## cation-codoped polar orthorhombic Hf0.5Zr0.5O2 containing In (6.25% of cation sites) and Ta (6.25% of cation sites), unstressed, one Hf14Zr14In2Ta2O64 SQS, uniform polarization inversion, polar → tetragonal → reversed polar
r2SCAN+rVV10 results
remark: this method missed its lab check; real films switch at far lower fields
Ec (intrinsic, max. path slope, forward): 13.5 MV/cm
intrinsic coercive field for backward switching, from the steepest slope of the energy path: 14.7 MV/cm

## gas-phase reaction CoCp(CO) + Si(OH)(OSiH3)3 → CoH(OSi(OSiH3)3)Cp(CO), second reactant: a molecular model of a lone silanol; surface modeled: silica
PW6B95-D3(BJ)//ωB97X-D3(BJ) results
remark: not checked against measurements
298 K activation enthalpy for the triplet channel measured from the separated-reactant asymptote: 107.7 kJ/mol

## clean Si(001)-(2×1) with one top-layer C neighbour that is not bonded to the reaction site, at the nearest like site, reaction AsH3(g) → AsH2* + H* (dissociative adsorption) at the two atoms of one dimer (bare Si and bare Si), surface supercell of 2.36 nm²
rev-vdW-DF2//r2SCAN+rVV10 results
remark: r2SCAN+rVV10 missed its lab check on barriers
activation energy from the adsorbed state: 0.57 eV
apparent activation energy (TS relative to the separated reactants): -0.26 eV
barrier for the reverse reaction: 2.04 eV

## polar orthorhombic (Pca21) Hf0.5Zr0.5O2 with Al on 6.25% of the cation sites and Ta on 6.25% of the cation sites, stress-free, one quasi-random Hf14Zr14Al2Ta2O64 cell, lowest unconstrained path found for polarization reversal in 32 formula units
LDA results
remark: not checked against measurements
energy barrier to polarisation reversal, ΔEb: 29.2 meV per formula unit

## gaseous TiCp(NH2), name: amido(cyclopentadienyl)titanium
binary-encounter-Bethe (BEB) theory on Hartree-Fock orbitals with an ωB97M-V threshold results
remark: not checked against measurements; Hartree-Fock's electronic state may differ from DFT's
kiz (Maxwellian, Te = 2 eV): 1.2e-15 m³/s
kiz (Maxwellian, Te = 3 eV): 6.2e-15 m³/s
kiz (Maxwellian, Te = 5 eV): 3.1e-14 m³/s
kiz (Maxwellian, Te = 10 eV): 1.3e-13 m³/s

## RuSi in Pm-3m, in tension along [110], other stresses relaxed
r2SCAN results
small-strain Young's modulus: 241 GPa

## the reaction Pt(MeCp)* → Pt(cyclo[C(CH2)CHCHCHCH])* + H* on Si-terminated PtSi(011) (axes b < a < c)
RPBE//rev-vdW-DF2 results
remark: this method puts whole depositions too far uphill
ΔE_rxn (species adsorbed separately): -0.75 eV

## (11-20) 180° domain wall in wurtzite Al0.792B0.208N, armchair 180° wall, one random site decoration, 240 sites
PBEsol on r2SCAN+rVV10 geometries results
remark: not checked against measurements; a lower form on the path isn't counted
domain wall energy: 351 mJ/m²

## InGaZnO4 in the amorphous phase, Zn atom (neighbours O at 1.89, 1.90 and 1.92 Å; nearest metal Zn at 2.89 Å; 2.37 Å from the defect) at interstitial H (charge 0; as H on metal; nearest metals Zn at 1.8 Å, Zn at 2.4 Å, Ga at 2.4 Å, In at 2.5 Å and In at 2.9 Å)
HSE06 on r2SCAN geometries results
remark: a learned potential made the glass; the isotropic part lacks core polarization; this form is never the stable one in HSE06
Fermi contact term a_iso for ⁶⁷Zn: -15.4 MHz
smallest-magnitude principal value of the ⁶⁷Zn hyperfine tensor: -14.5 MHz
⁶⁷Zn HFC tensor principal value of intermediate magnitude: -15.0 MHz
⁶⁷Zn hyperfine tensor eigenvalue of greatest magnitude: -16.8 MHz

## gas-phase reaction Al(CH3)3 + SiF(OH)(OSiH3)2 → Al(OSiF(OSiH3)2)(CH3)2 + CH4, second reactant: a molecular model of a silanol beside a fluoride; surface modeled: silica
transition-state theory with Eckart tunneling on PBE0-D3(BJ)//ωB97X-D3(BJ) results
remark: not checked against measurements; overstated, as the saddle lies below the reactants
decadic logarithm of the reaction rate constant in cm³ per molecule per second at 100 °C in the high-pressure limit: -11.9
decadic logarithm of the reaction rate constant in cm³ per molecule per second at 200 °C in the high-pressure limit: -12.8
decadic logarithm of the reaction rate constant in cm³ per molecule per second at 300 °C in the high-pressure limit: -13.4
decadic logarithm of the reaction rate constant in cm³ per molecule per second at 400 °C in the high-pressure limit: -13.7

## gas-phase reaction CH3CH(CH3)NCCHNC(CH3)CH3 → CH3C(CH3)NCHCN + CH3CHCH3
a collision-limit estimate on r2SCAN-D4//PBE0-D3(BJ) with Lindemann falloff results
remark: not checked against measurements
decadic logarithm of the maximum rate coefficient in s⁻¹ at 300 °C in 100 Pa of N2: 4.9

## a-HfO2 with 6.7 F/nm², reaction F* + aniline → NHPh* + HF, supercell area of 1.19 nm²
HSE06-D3(BJ)//r2SCAN+rVV10 results
remark: r2SCAN+rVV10 missed its lab check on barriers; one patch of a glass that a learned potential made; the slab has a lower form
apparent barrier (transition state vs. separated reactants): 0.49 eV

## a 4-atom Au cluster on Ir(111), lowest flat-lying form
r2SCAN+rVV10 results
d_min(Au-Au) in the cluster: 2.80 angstrom
d_min(Ir_surf): 2.69 angstrom
cluster net charge from Bader analysis: -0.30 e
net spin magnetization of the cluster by Hirshfeld partitioning: 0.0 μ_B
cluster/support interaction energy with the isolated cluster kept at its adsorbed geometry (positive for attraction): 8.24 eV

## As–Cd pair (neutral atoms, isolated), lowest state found, E(AB) − E(A) − E(B)
scalar-relativistic LDA results
remark: not checked against measurements
interatomic potential at 1.3 Å: 43.48 eV
interatomic potential at 1.4 Å: 27.73 eV
interatomic potential at 1.5 Å: 17.61 eV
interatomic potential at 1.6 Å: 11.02 eV
interatomic potential at 1.8 Å: 3.856 eV
interatomic potential at 2 Å: 0.847 eV

## β-gallium oxide, vanadium on the gallium site, 4i lattice site bonded to 6 O, mean bond length 2.00 Å, formation energies referenced to the elements in their standard phases
rev-vdW-DF2 with HSE06 band edges results
remark: not checked against measurements
ΔHf (EF = E_VBM + Eg/2): -1.73 eV
favoured charge state with the Fermi energy at the middle of the band gap: 1 e

## copper (Cu) in Fm-3m, free-standing 0.72 nm thick (100) film, slab of 4 atomic layers, ordered O adlayer (7.8 atoms/nm²) on the top surface
RPBE on rescaled r2SCAN geometries results
remark: not checked against measurements
E_ads per O atom (vs. ½ O2, negative = exothermic, ZPE excluded): -1.54 eV

## gas-phase protolytic ligand exchange between WF6 and (CH3)3CNH2 forming W((CH3)3CNH)F5 and HF
ωB97M-V//ωB97X-D3(BJ) results
κ_Eckart (highest TS, 100 °C): 1
κ_Eckart (highest TS, 200 °C): 1
κ_Eckart (highest TS, 300 °C): 1
κ_Eckart (highest TS, 400 °C): 1

## the third transition state in the aqueous cleavage of the Si-N bond of Si(OH)3-NHSiF3 (a cluster model of silicon nitride) by HF2⁻, 3 further explicit waters, etchant at 1 mol/L, associative path; at this point: 2 H transfers
B3LYP-D4/C-PCM results
Si–N_LG distance (LG: leaving group): 1.929 angstrom
modulus of the imaginary frequency ωi: 1016 1/cm

## Os in P63/mmc
PBEsol + non-self-consistent spin-orbit coupling on rescaled r2SCAN geometries results
remark: not checked against measurements
bulk ballistic conductance per unit area along [2-1-10] at room temperature: 1.13 ×10¹⁵ S/m²

## gaseous In(OH)3, name: trihydroxoindium
binary-encounter-Bethe (BEB) theory on Hartree-Fock orbitals with an ωB97M-V threshold results
remark: not checked against measurements
total electron-impact ionization cross section at the peak: 9.58 Å²
peak position of the electron-impact ionization cross section: 94 eV

## dissociative attachment process e + GeFBr2 → F + GeBr2⁻ in the gas phase
PBE0-D3(BJ)//ωB97X-D3(BJ) results
remark: not checked against measurements
Eth (thermochemical, 0 K): 1.58 eV

## amorphous SrTiO3, reaction Sr-O + H2O → Sr-OH + H-O of one molecule with one Sr-O bond, at one 2.65 Å bond picked as typical, with the attacked Sr bonded to 7 O, and the leaving O to 1 Ti and 3 Sr at angles of 101°, 116° and 125° to the bond
r2SCAN+rVV10 results
remark: a learned potential made the glass; a higher saddle may lie on the way
calculated Eg(Γ) at the transition state: 3.26 eV

## quartz (silica) in P3221, gold on the silicon site, overall spin moment 2 μB when the defect charge is +1, 1 μB when it is 0
r2SCAN results
remark: such values missed their lab check
lattice relaxation energy in charge state 0, starting from the relaxed structure of charge state +1: 0.70 eV

## O vacancy near the interface of a Hf0.5Zr0.5O2 and SiO2 bilayer on Si(001), Hf0.5Zr0.5O2 outermost, 1.7 Å into the amorphous Hf0.5Zr0.5O2 from interface 2, the first interface of SiO2 with Hf0.5Zr0.5O2, total charge +1, reaction: H in the O vacancy → the vacancy + H on a nearby anion
r2SCAN + harmonic transition-state theory results
remark: one path at one site in one model; only H's modes are counted; no tunnelling; not checked against measurements
factor by which the forward reaction is faster with hydrogen than with deuterium at 125 °C: 2.0
factor by which the forward reaction is faster with hydrogen than with deuterium at 400 °C: 1.6
kr,H/kr,D at 125 °C: 3.6
kr,H/kr,D at 400 °C: 2.3